First-principles data

Crystal	Symmetry	Case	Theory	Remark	Highest-frequency Γ mode without LO–TO splitting [cm-1]
MoSi2-type Ti2Pd	I4/mmm	-0.75% biaxial strain in the (110) plane	PET-MAD-S 1.6 (machine-learned potential)	without LO-TO splitting	318